Calculated properties

Compound & Space group & Theory & Remark & Result \\
\hline
rhombohedral Cd$_{3}$Zn$_{2}$S$_{3}$Se$_{2}$ & R3m, no. 160 & PET-OMat-S (machine-learned potential) & - & E$_{f}$ -0.65 eV/atom \\
rhombohedral BiInNa$_{2}$Br$_{6}$ & R3, no. 146 & PBEsol & without LO-TO splitting & top zone-centre optical mode 156 cm⁻¹ \\